{"compound": "Fe13Co3", "space_group": "Pm-3m", "system": "(100) surface", "method": "r2SCAN meta-GGA", "specific surface energy [J m⁻²]": 2.65}
{"compound": "Zr2V2C3", "space_group": "C2/m", "system": "interstitial O", "method": "r2SCAN meta-GGA", "binding energy Eb of one inserted O atom [eV]": 3.70, "partial atomic volume of a single added O atom [Å3]": -0.2, "change in total cell magnetisation on addition of one oxygen atom [μB]": 0.00}
{"compound": "BiMnO(AsO4)", "space_group": "P-1", "method": "HSE06 hybrid DFT", "calculated E_gap [eV]": 3.71}
{"compound": "FeCo4Ga", "space_group": "C2/m", "system": "double counting: fixed, kelvin: 600", "method": "r²SCAN+DMFT at 600 K with a fixed double counting, paramagnetic", "paramagnetic DMFT band gap [eV]": 0.0, "maximum persistent local magnetic moment along one axis in the paramagnetic state (DMFT) [μB]": 2.39, "largest DMFT instantaneous local moment m_inst along the spin quantisation axis [μB]": 2.66}